Computed values

crystal	case	method	remark	equilibrium charge state for EF = E_VBM of 4H-SiC [e]	defect charge state with the Fermi level at the conduction band edge of 4H-SiC [e]
near-interfacial Si DB (three back bonds to C) with added O in model 3 of a stack of SiO₂ on {0001}-oriented 4H-SiC	interface 1 (SiO₂ on the silicon face, (0001), of 4H-SiC), 0.7 Å into the 4H-SiC	TASK	one site in one model; shallow levels aren't counted; a lower structure may be missing	0.00	-1